Q: What does r2SCAN meta-GGA give for F transport along the Σ9 (114)[1-10] symmetric tilt GB in bcc W (remark: this method missed its lab check)?
A: The migration barrier of the interstitial F (along [1-10]) is 0.92 eV and the migration barrier of the interstitial F (along [22-1]) is 3.88 eV.

Q: What does HSE06-D3(BJ)//r2SCAN+rVV10 with a ωB97M-V cluster correction give for the reaction SiHCl3(g) → SiCl3* + H* (dissociative adsorption) at the two atoms of one dimer (bare Ge and bare Ge) on otherwise Cl-covered Ge(001) with a (2×1) reconstruction (2.56 nm² cell) (remark: not checked against measurements)?
A: The adsorption energy before reaction (negative if bound) is -0.81 eV and the reaction energy (from the separated reactants to the product) is -1.69 eV.

Task: estimate the r2SCAN meta-GGA result for an In atom (bonded to 5 O; to 6 O without the defect; 2.19 Å from the defect) at an O vacancy (charge +2; the missing O was bonded to 3 In and 1 Zn; nearest metals In at 2.2 Å, Zn at 2.2 Å, In at 2.5 Å, In at 2.5 Å and Zn at 3.2 Å) in amorphous In-Zn oxide (In:Zn = 1:2) (remark: not checked against measurements; a learned potential made the glass; includes a lasting rearrangement of the glass; without the cell's charged background, about 0.2 eV higher per unit of positive charge; with the core hole its sign may differ).
Answer: initial-state In 1s binding-energy shift (relative to its element's mean in the defect-free film) 0.36 eV and initial-state In 1s binding-energy shift (relative to the same atom without the defect) 0.50 eV

Q: What does HSE06 on r2SCAN geometries give for InAs (F-43m) with Ca on 3.12% of the In sites (5.6×10²⁰ cm⁻³) (periodic array of neutral dopants, at the undoped r2SCAN+rVV10 lattice, no spin-orbit coupling) (remark: not checked against measurements)?
A: The band velocity relative to the undoped band's (corrected for the array's band folding, at the Fermi surface) is 0.89, the spectral weight kept by the unfolded band (at the Fermi surface) is 93 %, the share of the band on Ca (at the Fermi surface) is 1.7 % and the share of the band on the replaced atom before doping (at the Fermi surface) is 0.8 %.

Task: estimate the r2SCAN+rVV10 result for interstitial titanium (Ti_{i}) in zincblende CdTe (F-43m, No. 216) (remark: the spin is unsure; a lower state may be missing).
Answer: unpaired electrons (charge +3) 1, unpaired electrons (charge +2) 2, unpaired electrons (charge +1) 3, local moment on the Ti atom (charge +3, in its PAW sphere) 0.93 μB, local moment on the Ti atom (charge +2, in its PAW sphere) 1.64 μB and local moment on the Ti atom (charge +1, in its PAW sphere) 2.03 μB

Task: estimate the LAK on r2SCAN geometries result for an O atom (bonded to 1 In, 1 Ga and 2 Zn; 3.85 Å from the defect) at interstitial H (charge -1; as H on metal; nearest metals Ga at 1.6 Å, Ga at 2.0 Å, Ga at 2.9 Å, In at 3.0 Å and Zn at 3.3 Å) in a-In–Ga–Zn–O with cation ratio In:Ga:Zn = 1:3:6 (remark: such values missed their lab check; a learned potential made the glass; usually not the lowest form at this charge).
Answer: quadrupole coupling C_Q of ¹⁷O 2.17 MHz

Q: What does optB88-vdW//rev-vdW-DF2 give for the reaction Cu(P(CH3)3)(acac)(g) + 3 Al(C2H5)3(g) → CuAl2(s) + Al(C2H5)2(acac)(g) + P(CH3)3(g) + 7/2 C2H4(g) + 7/2 C2H6(g) (acac: acetylacetonate) (remark: this method missed its lab check, putting depositions too far uphill)?
A: The electronic reaction energy is -2.14 eV, the reaction free energy with each gas at 1 bar (200 °C) is -5.07 eV, the reaction free energy with each gas at 1 bar (300 °C) is -5.64 eV and the reaction free energy with each gas at 1 bar (400 °C) is -6.19 eV.

Task: estimate the rev-vdW-DF2 result for interstitial oxygen just below the Si/Ti-terminated (210) surface of TiSi (axes b < c < a, the most weakly bound atom of an adsorbed layer of 10.3 O atoms/nm² (10 per cell), with the others left on the surface, most stable site 2.15 to 4.3 Å deep).
Answer: vibrational frequency of O in the fixed host (lowest of three modes) 294 cm⁻¹, vibrational frequency of O in the fixed host (middle of three modes) 360 cm⁻¹ and vibrational frequency of O in the fixed host (highest of three modes) 518 cm⁻¹

Q: What does DD-r2SCAN give for a vacancy of Si next to interstitial H in zinc-blende SiGe (F-43m) (an ordered alloy, net spin 2 μB at charge -1 and 1 μB at charge -2) (remark: the spin is unsure; such values missed their lab check)?
A: The emission width at 0 K (hole capture at charge -2) is 0.11 eV.

Task: estimate the optB88-vdW//rev-vdW-DF2 result for SiH3Cl* → SiH2Cl* + H* on the Si-terminated tetragonal MoSi2(112) surface with 2.4 (CH3)3CN/nm² preadsorbed (1.65 nm² cell) (remark: not checked against measurements).
Answer: reaction energy (each species adsorbed separately) -0.81 eV

Task: estimate the r2SCAN-D4/SMD//B3LYP-D4 with no outer waters result for the aqueous conversion of [Ce(C5HF6O2)(H2O)6]²⁺ (square antiprismatic, doublet, ligand bound by 2 carbonyl O) to [Ce(C5HF6O2)(H2O)7]²⁺ (capped square antiprismatic, doublet, ligand bound by 2 carbonyl O) (balanced by liquid water; ligand, in any protonation state: hexafluoroacetylacetonate) (remark: not checked against measurements; Ce's f orbital was held fixed, which can move it by several kJ/mol).
Answer: standard Gibbs energy change at 25 °C 0.3 kJ/mol

Task: estimate the ωB97M-V//r2SCAN+rVV10 result for CH3 on Si(111) whose top Si atoms each carry one H (coverage 0.87 per nm², reacted: CH4 (with H from the surface, unbound)) (remark: not checked against measurements; other products may be lower).
Answer: reactive adsorption energy from the gas (negative if exothermic) -1.29 eV

Q: What does r2SCAN+rVV10 give for an unsupported (-111) nanosheet comprising 6 cationic layers of m-Hf0.5Zr0.5O2 (P21/c) (Hf and Zr in alternate planes, bare, doped with 1 Mg for Hf and 1 O vacancy per 44 Å² cell, dopants in the outermost cation layer) (remark: this method missed its lab check)?
A: The segregation energy from the film's middle (negative if favorable) is -1.786 eV per Mg.

Q: What does ωB97X-D3(BJ) give for the exit-channel complex of the gas-phase WOCl4 + Ga(CH3)3 → WO(CH3)Cl3 + Ga(CH3)2Cl ligand exchange (singlet)?
A: The W-Cl distance (bond that the reaction breaks) is 2.67 Å, the W-Cl Mayer bond order (bond that the reaction breaks) is 0.47, the Ga-C distance (bond that the reaction breaks) is 3.81 Å, the Ga-C Mayer bond order (bond that the reaction breaks) is 0.00, the W-C distance (bond that the reaction forms) is 2.14 Å and the W-C Mayer bond order (bond that the reaction forms) is 1.08.

Q: What does r2SCAN+rVV10 give for Ir(111), with a quarter layer of O in fcc hollows (2×2), after adsorbing 7.9 F per nm² (1.02 nm² cell) (remark: a rebuilt layer, which a real surface needn't reach; from a provisional projection)?
A: The mean ICOHP of the intact back bonds to Ir before the modification (surface Ir bonded to 1 F of the added atoms) is -1.44 eV and the mean ICOHP of the intact back bonds to Ir after the modification (surface Ir bonded to 1 F of the added atoms) is -1.46 eV.

Q: What does r2SCAN+rVV10//rev-vdW-DF2 give for CH3OH* → CH3* + OH* on the Ru(10-15) surface with 1.8 (Cp) nm⁻² preadsorbed (1.69 nm² cell) (remark: the same calculation in rev-vdW-DF2 missed its lab check on clean surfaces' barriers; the clean surface was searched harder than the layer; the clean surface's cell may differ in width)?
A: The energy of the transition state less that on the clean surface, both relative to the gas is 0.53 eV.